Simulation summary

| compound | system | theory | remark | result |
|---|---|---|---|---|
| tetragonal (P42/nmc) phase of Hf0.5Zr0.5O2 with cation-site V on 6.25% of cation sites and anion-site N on 3.12% of anion sites | no applied stress, one SQS realization with cell contents Hf15Zr15V2O62N2 | DFT (r2SCAN) | not checked against measurements; the tetragonal cell is distorted, and is tetragonal only on average; the atoms moved further after the cell was relaxed, which leaves some stress | shortest edge of the pseudocubic cell 5.066 Å; middle edge of the pseudocubic cell 5.074 Å; longest edge of the pseudocubic cell 5.232 Å |
| reaction CHClBrI(g) + e⁻ → CHClI⁻(g) + Br(g) | - | PBE0-D3(BJ)//ωB97X-D3(BJ) | not checked against measurements | thermochemical threshold energy at 0 K 0.93 eV |
| monoclinic HfO2(010) between TiN(001) electrodes with 3.7 more O per nm² | O atom (bonded to 1 Ti at 2.08 Å and 3 Hf at 2.19 to 2.25 Å; 2.8 Å from the defect's centre; 2.1 Å into the monoclinic HfO2(010) from the electrode's outer plane) at an O vacancy (2.0 Å into the monoclinic HfO2(010) from the electrode's outer plane) in a stack | PBEsol ΔSCF on r2SCAN geometries | atoms' shifts narrowly missed their lab check; one small model of the interface; includes a wider rearrangement of the stack; atoms move off their sites; the defect has rebonded away from its first site | core-level O 1s binding-energy shift (relative to the same atom without the defect) 0.33 eV; initial-state part of the O 1s shift (relative to the same atom without the defect) 0.24 eV; final-state (screening) part of the O 1s shift (relative to the same atom without the defect) 0.09 eV |
| ZrHF2 + F⁺ + 2e⁻ channel in the electron ionization of gas-phase ZrHF3 | - | PBE0-D3(BJ)//ωB97X-D3(BJ) | not checked against measurements | thermochemical threshold energy at 0 K 24.13 eV |
| protonolysis reaction MoCl5(g) + N2H4(g) → Mo(NH2NH)Cl4(g) + HCl(g) | - | PBE0-D3(BJ)//ωB97X-D3(BJ) | the same calculation in ωB97M-V missed its lab check on transition metals' reaction enthalpies | reaction enthalpy at 298 K -56.1 kJ/mol |
| otherwise H-terminated Si(110) | reaction SiHCl3(g) → SiHCl2* + Cl* (dissociative adsorption) at two bonded surface atoms (bare Si and bare Si), surface cell area 1.25 nm² | rev-vdW-DF2//r2SCAN+rVV10 | r2SCAN+rVV10 missed its lab check on barriers | activation barrier (from the adsorbed state) 0.20 eV; transition-state energy (relative to the separated reactants) -0.17 eV; reverse barrier 2.04 eV; overall barrier (largest rise from any state to a later one) 0.20 eV |
| near-interface Ga vacancy with 2 added H in an amorphous Al2O3/amorphous InGa3Zn2O8 stack | in the amorphous InGa3Zn2O8, 2.2 Å away from interface 1 | hybrid DFT (HSE06) | one site in one model | net spin moment (charge state +1) 0.00 μB |
| 6-atom In cluster on hydroxylated α-Al2O3(0001), with 15.3 bridging OH per nm² | unreacted adsorbed state | rev-vdW-DF2 | the same calculation in r2SCAN+rVV10 missed its lab check; the flat form isn't level | energy of the heaped or upright form less the flat-lying form -0.02 eV |
| FSG (SiOF) with 7 at.% F (modeled as Si36F8O68) | reaction Si-O + NH3 → Si-NH2 + H-O of one molecule with one Si-O bond, for one representative 1.62 Å Si–O bond, attacked Si coordinated by 4 O, leaving O by 2 Si, Si–O–Si angle 150° | PBE0-D3(BJ) on r2SCAN+rVV10 geometries | barely checked against measurements; the glass is a bond-switching model; probably about 0.2 eV too low, to judge by coupled cluster on molecules | transition-state energy (relative to the free gas and the empty glass) 1.51 eV; activation barrier (from the molecule's lowest state beside the bond) 1.84 eV |
| elementary step MoCl5* → MoCl4* + Cl* on C2H5-covered Mo(110) with 3.6 preadsorbed C2H5 per nm² | 1.12 nm² surface supercell | harmonic transition-state theory on optB88-vdW//rev-vdW-DF2 | the same calculation in rev-vdW-DF2 missed its lab check on clean surfaces' barriers; the layer rearranges into a higher form than its reference, and a lower one may exist; it may split as it lands; only an estimate, as no saddle converged; may be too fast, as any rise to the separated fragments isn't counted; further bonds break past the saddle | log10 of the forward rate constant in s⁻¹ (200 °C) 9.9; log10 of the forward rate constant in s⁻¹ (300 °C) 10.4; log10 of the forward rate constant in s⁻¹ (400 °C) 10.7 |
| single gas-phase pair of neutral He and Cs atoms | lowest electronic state found, relative to the separated-atom limit | scalar-relativistic ωB97M-V | not checked against measurements | interaction energy (2.4 Å apart) 0.384 eV; interaction energy (2.6 Å apart) 0.220 eV; interaction energy (2.8 Å apart) 0.138 eV; interaction energy (3 Å apart) 0.096 eV; interaction energy (3.25 Å apart) 0.068 eV; interaction energy (3.5 Å apart) 0.051 eV |
| O vacancy with added N near the interface of SiO2 on Si3N4 | in the amorphous Si3N4, 0.2 Å away from interface 1 | HISS | one site in one model; shallow levels aren't counted | stable charge with the Fermi level at the VBM of amorphous Si3N4 0.00 e; stable charge with the Fermi level at the CBM of amorphous Si3N4 -1 e |